wurtzite GaN in P63mc, iridium incorporated on the gallium sublattice, charge +1, spin 1/2, about Cs symmetry, nucleus: Ga with 4 N at 1.93 to 1.94 Å, 3.26 Å from the atom with the most spin, mean of 2 alike / PBEsol on HSE06 geometries / quadrupole coupling eQVzz/h of ⁶⁹Ga 9.01 MHz / net spin on the atom (in its Voronoi cell) 0.016 electrons
β-Ga2O3 in C2/m, oxygen-tin pair (O_i–Sn_Ga), charge 0, spin 1/2, on the Ga site with 6 O at a mean 2.00 Å, about C1 symmetry, nucleus: Ga with 5 O at 1.86 to 2.01 Å, 2.01 Å from the atom with the most spin / DD-PBE0 on HSE06 geometries (remark: this charge is never the stable one) / quadrupole coupling eQVzz/h of ⁶⁹Ga 20.1 MHz / net spin on the atom (in its Voronoi cell) -0.010 electrons
InGaZnO4 in P2/m, Re on Ga's site, Ga and Zn ordered in rows, charge +1, spin 3/2, about C1 symmetry, nucleus: Ga with 5 O at 1.85 to 2.21 Å, 3.5 Å from the atom with the most spin / DFT-HSE06 / quadrupole coupling eQVzz/h of ⁶⁹Ga 13.6 MHz / field-gradient asymmetry η 0.50 / net spin on the atom (in its Voronoi cell) 0.018 electrons / net s spin on the atom (in its PAW sphere) 0.011 electrons / net p spin on the atom (in its PAW sphere) 0.010 electrons / net d spin on the atom (in its PAW sphere) 0.002 electrons
α-Al2O3, gallium-carbon pair (Ga_Al–C_O), charge 0, spin 1, about C1 symmetry, nucleus: Ga with 1 C at 1.90 Å and 5 O at 1.90 to 2.11 Å, part of the defect, 1.9 Å from the atom with the most spin / r2SCAN on HSE06 geometries / quadrupole coupling eQVzz/h of ⁶⁹Ga -45.0 MHz / net spin on the atom (in its Voronoi cell) 0.020 electrons